{"formula": "GaAl₅P₃Bi₃", "sg": "Pmm2", "xc": "PET-OMAD-S (machine-learned potential)", "bulk elastic modulus [GPa]": 57}